Calculated properties

rev-vdW-DF2 predicts that InScS3 (P63/mmc) has a calculated band gap of 0.87 eV.
r2SCAN meta-GGA gives the (110) facet of zinc-blende ZnO (film 8.0 angstroms in thickness) a calculated band gap of 1.61 eV. When bulk ZnO (zinc blende, F-43m) is measured, the band gap is 3.27 eV.
HSE06 hybrid DFT predicts that ordered CdSe0.5Te0.5 (P3m1) has a calculated band gap of 1.12 eV.
DFT-LDA gives BO2N (Pmm2) a calculated band gap of 0.25 eV.